Calculated properties

At the PET-OMAD-S (machine-learned potential) level, Mg1 O6 Zn5 (P-3m1, no. 164) (-3% uniaxial strain along [11-20]) shows an E_strained − E_unstrained of 6.582 meV per atom and a σ_uniaxial (tensile > 0) of -7.434 GPa. At the PBEsol level, beta-silver telluride (P21/c, no. 14) (-4.5% biaxial strain in the (010) plane, other dimensions held) shows an E_strained − E_unstrained of 57.61 meV per atom and an average in-plane stress (tensile positive) of -10.66 GPa. At the EAM (force field) level, Co1 Cu1 Ni1 (Cm, no. 8) (-3% uniaxial strain along [010], other dimensions held) shows an E_strained − E_unstrained of 9.473 meV per atom and a σ_uniaxial (tensile > 0) of -9.506 GPa. According to PBE+D3(BJ), alpha-tin monoxide (P4/nmm, no. 129) (+1.6% biaxial strain in the (100) plane) has an E_strained − E_unstrained of 0.550 meV per atom, an average in-plane stress (tensile positive) of 0.458 GPa and a density of states N(E) averaged over approximately E_F ± 0.2 eV of 0.033 states/eV per atom. At the GFN1-xTB (tight binding) level, zinc-blende InP (F-43m) (-4.5% biaxial strain in the (001) plane, other dimensions held) shows an E_strained − E_unstrained of 56.10 meV per atom and an average in-plane stress (tensile positive) of -8.356 GPa. At the PET-OMAD-S (machine-learned potential) level, La1 Y1 (P-6m2, no. 187) (+3.6% biaxial strain in the (0001) plane) shows an E_strained − E_unstrained of 12.70 meV per atom and an average in-plane stress (tensile positive) of 1.750 GPa. At the PBEsol level, Fe2 Ni1 Pt1 (Cmmm, no. 65) (+1.5% biaxial strain in the (010) plane) (remark: doubtful) shows an E_strained − E_unstrained of 5.601 meV per atom. At the PBEsol level, Ge1 O4 Si1 (Cmmm, no. 65) (+0.8% biaxial strain in the (001) plane) shows an E_strained − E_unstrained of 1.269 meV per atom and an average in-plane stress (tensile positive) of 3.384 GPa. At the SevenNet-0+D3(BJ) (machine-learned potential) level, Bi2 S3 Sb2 Te3 (R3m, no. 160) (+2% biaxial strain in the (001) plane) shows an E_strained − E_unstrained of 4.142 meV per atom and an average in-plane stress (tensile positive) of 1.157 GPa. According to PET-MAD-S 1.6 (machine-learned potential), Co1 O1 Pd1 S1 (R3m, no. 160) (-2% biaxial strain in the (11-20) plane) has an E_strained − E_unstrained of 11.55 meV per atom and an average in-plane stress (tensile positive) of -7.476 GPa. According to RPBE+D3, zinc-blende GaSb (F-43m) (+2% biaxial strain in the (001) plane) has an E_strained − E_unstrained of 5.273 meV per atom and an average in-plane stress (tensile positive) of 1.425 GPa. At the PBE level, HfTiO4 (C2/m) (+3% uniaxial strain along [010]) shows an E_strained − E_unstrained of 8.162 meV per atom and a σ_uniaxial (tensile > 0) of 6.764 GPa. According to MACE-MPA-0+D3(BJ) (machine-learned potential), Al4 As3 Sb1 (P-43m, no. 215) (+1.5% biaxial strain in the (001) plane) has an E_strained − E_unstrained of 2.820 meV per atom and an average in-plane stress (tensile positive) of 1.239 GPa. According to PET-OMat-S (machine-learned potential), Li1 Nb1 S3 (R-3, no. 148) (-1.5% uniaxial strain along [1-100]) has an E_strained − E_unstrained of 0.850 meV per atom and a σ_uniaxial (tensile > 0) of -0.939 GPa. According to PET-OMAD-S+D3(BJ) (machine-learned potential), 4H-silicon carbide (-3% biaxial strain in the (0001) plane) has an E_strained − E_unstrained of 35.59 meV per atom and an average in-plane stress (tensile positive) of -19.65 GPa. At the MACE-MPA-0 (machine-learned potential) level, Cl1 Ni3 P1 Y2 (R3m, no. 160) (-1% uniaxial strain along [0001]) (remark: doubtful: it relaxed to a cell whose proportions differ from the given one's by over 8%) shows an E_strained − E_unstrained of 0.174 meV per atom and a σ_uniaxial (tensile > 0) of -0.329 GPa. According to PBE, K1 La1 O6 Ti2 (Amm2, no. 38) (+1% uniaxial strain along [001]) has an E_strained − E_unstrained of 0.477 meV per atom and a σ_uniaxial (tensile > 0) of 1.518 GPa. At the PBEsol level, Mg1 O2 Pb1 (P4/nmm, no. 129) (+0.8% uniaxial strain along [001]) shows an E_strained − E_unstrained of -0.035 meV per atom and a σ_uniaxial (tensile > 0) of 0.174 GPa. According to PBEsol, Ge3 Si2 Sn1 (Imm2, no. 44) (-1.2% biaxial strain in the (001) plane) has an E_strained − E_unstrained of 2.852 meV per atom and an average in-plane stress (tensile positive) of -1.574 GPa. At the r2SCAN level, ZnV2O6 (zinc metavanadate) (C2, no. 5) (+0.75% biaxial strain in the (001) plane) (remark: doubtful: it includes the strain energy of another functional's geometry) shows an E_strained − E_unstrained of 0.723 meV per atom. At the PBEsol level, CsRbCl2 (P-3m1) (+1% biaxial strain in the (0001) plane) shows an E_strained − E_unstrained of 0.450 meV per atom and an average in-plane stress (tensile positive) of 0.248 GPa. At the PBEsol level, Ag2 As1 Bi1 K4 (Amm2, no. 38) (+3% biaxial strain in the (001) plane) shows an E_strained − E_unstrained of 4.758 meV per atom and an average in-plane stress (tensile positive) of 0.760 GPa. At the r2SCAN level, Ge3 Si1 Sn4 (P3m1, no. 156) (+1.5% biaxial strain in the (0001) plane) shows an E_strained − E_unstrained of 5.203 meV per atom and an average in-plane stress (tensile positive) of 1.837 GPa. According to GFN1-xTB (tight binding), Si2GeSn (P3m1) (-1.5% uniaxial strain along [1-100]) has an E_strained − E_unstrained of 1.579 meV per atom and a σ_uniaxial (tensile > 0) of -1.329 GPa. At the LDA level, Pb2 S1 Se1 (P4/mmm, no. 123) (-1.2% biaxial strain in the (110) plane) shows an E_strained − E_unstrained of 4.394 meV per atom and an average in-plane stress (tensile positive) of -2.231 GPa. At the r2SCAN level, As5 Ga5 In1 Sb1 (P3m1, no. 156) (-1.2% biaxial strain in the (0001) plane) shows an E_strained − E_unstrained of 3.639 meV per atom and an average in-plane stress (tensile positive) of -1.907 GPa. At the PET-OMat-S (machine-learned potential) level, thortveitite-type indium disilicate (+1.2% uniaxial strain along [100]) shows an E_strained − E_unstrained of 0.999 meV per atom and a σ_uniaxial (tensile > 0) of 2.143 GPa. At the PET-OMat-S (machine-learned potential) level, PtNiCu3 (R3m) (+1% biaxial strain in the (0001) plane) shows an E_strained − E_unstrained of 2.527 meV per atom and an average in-plane stress (tensile positive) of 3.154 GPa. At the PET-OMAD-S (machine-learned potential) level, Al1 Ga6 In1 N8 (P-42m, no. 111) (+1% biaxial strain in the (001) plane, other dimensions held) shows an E_strained − E_unstrained of 2.775 meV per atom and an average in-plane stress (tensile positive) of 3.693 GPa. At the MACE-MPA-0 (machine-learned potential) level, Ag2 Y1 (I4/mmm, no. 139) (+1.5% shear strain between [110] and [001]) shows an E_strained − E_unstrained of 0.501 meV per atom and a shear stress σ_s of 0.490 GPa. According to SevenNet-l3i5 (machine-learned potential), LaNdO3 (P3m1) (+1.6% biaxial strain in the (0001) plane) has an E_strained − E_unstrained of 5.609 meV per atom and an average in-plane stress (tensile positive) of 3.410 GPa. At the PET-OMat-S (machine-learned potential) level, K1 O3 Pd2 (R-3m, no. 166) (+1% biaxial strain in the (0001) plane) shows an E_strained − E_unstrained of 1.643 meV per atom and an average in-plane stress (tensile positive) of 1.505 GPa.